With r²SCAN+rVV10, we obtain for monoclinic AlSc2Sb3O12 in P21/c a heat of formation of -2.52 eV atom⁻¹.